## single Cl atom with free-standing divacancy-containing graphene, transition-state structure for through-plane transport
r²SCAN+rVV10 results
remark: bonds of the sheet break open
harmonic wavenumber of the guest with the sheet held still (highest mode): 466 cm-1
harmonic wavenumber of the guest with the sheet held still (2nd highest mode): 382 cm-1